Calculated properties

crystal	space group	case	theory	remark	result
In-Ga-Zn oxide (amorphous, 2:3:1 metal atomic ratio)	-	O atom (bonded to 1 In, 1 Ga and 1 Zn at 1.88 to 2.12 Å), defect-free, melt-quenched sample 3	r2SCAN with semicore states	such values missed their lab check; a learned potential made the glass	¹⁷O quadrupolar coupling constant C_Q -3.59 MHz
Mo(CH2CHCHCH2)3 adsorbed on the Mo(110) surface	-	-	detailed balance with unit sticking on rev-vdW-DF2	this method missed its lab check on binding energies; some starts fell apart, so it may be short-lived	log10 k_des (s⁻¹) at 200 °C -55.2; log10 k_des (s⁻¹) at 300 °C -42.1; log10 k_des (s⁻¹) at 400 °C -33.0
reaction Rh(cyclo[CCH2CH2CHCHCH2CH2CH])(Cp)* → Rh(Cp)* + cyclo[CCH2CH2CHCHCH2CH2CH]* on Rh(100)	-	-	RPBE//rev-vdW-DF2	an adsorbate's ring lies on the surface, and has nearly left its metal; the barrier may be too low, as DFT didn't follow the whole path; the barrier may be far too high, as the path may not begin at the reactant's lowest pose	activation energy (Ea) relative to the adsorbed reactant state 0.98 eV
gas-phase ion-pair formation e⁻ + Ir(NMe2) → Ir⁻ + NMe2⁺ (rearranged) + e⁻	-	-	ωB97M-V//ωB97X-D3(BJ)	not checked against measurements	0 K thermochemical limit for the reaction 7.10 eV
hafnium(IV) oxide	#29	C substituting for O complexed with a vacant O site, charge +3, spin 1/2, on the O site with 3 Hf at a mean 2.10 Å and the O site with 4 Hf at a mean 2.18 Å, about C1 symmetry, nucleus: Hf with 7 O at 2.03 to 2.26 Å, 4.72 Å from the atom with the most spin	DD-PBE0 on HSE06 geometries	the electron may be partly the host's own; the isotropic part lacks core polarization	¹⁷⁷Hf Fermi contact hyperfine interaction 13.9 MHz; dipolar ¹⁷⁷Hf hyperfine coupling constant T (A∥ = a_iso + 2T) 0.78 MHz
amorphous TiSi2O6	-	reaction Ti-O + NH3 → Ti-NH2 + H-O of one molecule with one Ti-O bond, at one 1.82 Å bond picked for a low transition state, with the attacked Ti bonded to 4 O, and the leaving O to 2 Ti at an angle of 131° to the bond	r2SCAN+rVV10	barely checked against measurements; a learned potential made the glass; other bonds change too; probably about 0.2 eV too low, to judge by coupled cluster on molecules; the search is unsure in glasses with a metal; a higher saddle may lie on the way	transition-state energy relative to the gas-phase molecule and pristine glass 0.04 eV; barrier to reaction from the molecule's energetically most favourable state beside the bond 1.03 eV
interstitial H in amorphous SnO2	-	156-atom sample no. 1	r2SCAN	a learned potential made the glass; not checked against measurements; the RPA puts such levels lower in energy; the trap may ionise in a larger cell	(+1/-1) charge transition level below the conduction band minimum, between the most stable site of each charge state -0.77 eV
TiCl4 adsorbed on Al-terminated γ-TiAl(110) precovered with 3.7 CH3CH(CH2)CH3 per nm²	-	1.37 nm² cell	rev-vdW-DF2	the layer rearranges into a higher form than its reference, and a lower one may exist; may include a further rebuilding of the surface	Bader net charge Q_ads -1.70 e; ΔΦ_ads 0.49 eV; ω_max of the adsorbate (harmonic) 350 cm^-1
a-InZnO (In:Zn = 1:5)	-	O atom (bonded to 2 In and 2 Zn; 3.74 Å from the defect) at interstitial H (charge -1; as H on metal; nearest metals Zn at 1.7 Å, In at 1.9 Å, Zn at 2.7 Å, Zn at 2.8 Å and Zn at 3.0 Å)	r2SCAN	such values missed their lab check; a learned potential made the glass; usually not the lowest form at this charge; includes a lasting rearrangement of the glass	¹⁷O quadrupolar coupling constant C_Q -2.84 MHz; η (EFG) 0.62
Zr(CH3)Br3 on aluminum-terminated D0₂₃-structured ZrAl3(110)	-	-	rev-vdW-DF2	-	shortest interfacial Zr–Al bond, adsorbate Zr to surface Al 2.93 Å; d_min(Zr_ads-Zr_surf) 3.00 Å; shortest interfacial Br–Al bond, adsorbate Br to surface Al 2.55 Å; shortest interfacial C–Al bond, adsorbate C to surface Al 2.18 Å; length of the longest Zr-Br bond within the adsorbed species 2.73 Å; Zr-C bond length of the adsorbed species 2.44 Å
HBr adsorbate on NH2/NH-terminated β-Si3N4(10-10) (4.5 NH2 nm⁻², 4.5 NH nm⁻²)	-	associative (non-dissociative) adsorption at 0.76 nm⁻²	r2SCAN+rVV10	at best metastable, as a reacted form is lower in r2SCAN+rVV10	sum of the net atomic Bader charges over the adsorbate 0.00 e; adsorption-induced change in vacuum level, ΔE_vac -0.14 eV
elemental silicon	#227	Ru interstitial at the 90° Shockley partial dislocation, Burgers vector 1/6⟨112⟩, line along ⟨110⟩, glide plane (111), core structure: glide set, with the single-period reconstruction, one defect per 15.4 Å of line	HSE06 on r2SCAN geometries	the same calculation in r2SCAN missed its lab check	defect–dislocation interaction energy at defect charge q = 0, with attraction counted as positive 1.14 eV
cubic yttrium sesquioxide	#206	Ge substituting for Y complexed with Zr substituting for Y, charge 0, on the Y site with 6 O at 2.28 Å and the Y site with 6 O at 2.25 to 2.33 Å, atom: O with 1 Zr at 2.10 Å and 2 Y at 2.20 to 2.21 Å, 2.1 Å from the defect	PBEsol ΔSCF on r2SCAN geometries	such values missed their lab check	O 1s binding energy shift with respect to the pristine bulk -0.32 eV
polar orthorhombic (Pca21) Hf0.5Zr0.5O2 with Al on 9.38% of the cation sites and V on 9.38% of the cation sites	-	stress-free, one quasi-random Hf13Zr13Al3V3O64 cell, single domain, axis 1 the long one and 3 along the polarization as counted from fluorite	LDA	not checked against measurements; functionals disagree widely	piezoelectric stress coefficient e33 -1.66 C/m²
boron nitride	#216	O substituting for N complexed with a vacant B site, charge -1, spin 1/2, about Cs symmetry, nucleus: B with 4 N at 1.51 to 1.59 Å, 1.51 Å from the atom with the most spin	PBEsol on HSE06 geometries	-	isotropic ¹¹B hyperfine coupling constant -11.0 MHz; axial part b of the boron-11 hyperfine tensor (where A∥ = a + 2b) 1.82 MHz; ¹¹B nuclear quadrupole coupling eQV_zz/h 0.51 MHz; local spin population from Voronoi analysis -0.002 electrons
Si vacancy defect near the (001) Si/Al2O3 interface	-	4.6 Å into the Si from interface 1, upper (001) face of Si against Al2O3, site bonded to 4 Si, EF at the Si VBM, vs. Si	r2SCAN	one site in one model; a nearby site is lower; a lower state of another sort isn't counted; not converged with the cell's size; not checked against measurements	E_f (q = +1) 3.37 eV